Computed values

| Compound | Case | Theory | Remark | Result |
|---|---|---|---|---|
| the reaction Ru(dmpd)2* → Ru(dmpd)* + dmpd* on Ru(0001) precovered with 7.5 O per nm² | 1.59 nm² cell, dmpd: 2,4-dimethylpentadienyl | rev-vdW-DF2 | this method missed its lab check on clean surfaces' barriers; the barrier may be far too high, as the path may not begin at the reactant's lowest pose; DFT didn't follow the whole path; the saddle is mainly another motion than the bond's breaking | forward activation barrier from the adsorbed reactant 0.82 eV |
| dissociation of adsorbed Ir(CH2CHCH2)3 into adsorbed Ir(CH2CHCH2)2(CH2CCH2) and H on CH2CHCH2-precovered Ir(111) (3.1 CH2CHCH2 per nm²) | 1.61 nm² of surface per periodic cell | r2SCAN+rVV10//rev-vdW-DF2 | the same calculation in rev-vdW-DF2 missed its lab check on clean surfaces' barriers | forward activation barrier from the adsorbed reactant 0.66 eV |
| reaction MoH2(EtCp)2* → MoH2(cyclo[C(CHCH3)CHCHCHCH])(EtCp)* + H* on Mo(110) precovered with 9.1 O per nm² | 1.75 nm² of surface per periodic cell | optB88-vdW//rev-vdW-DF2 | the same calculation in rev-vdW-DF2 missed its lab check on clean surfaces' barriers; an adsorbate's ring lies on the surface, and has nearly left its metal | forward activation barrier from the adsorbed reactant 0.41 eV |
| decomposition of surface-bound H2O to surface-bound OH and hydrogen adatom on Rh(100) | - | RPBE//rev-vdW-DF2 | - | forward activation barrier from the adsorbed reactant 0.86 eV; apparent activation barrier, referenced to the gas-phase reactant 0.75 eV |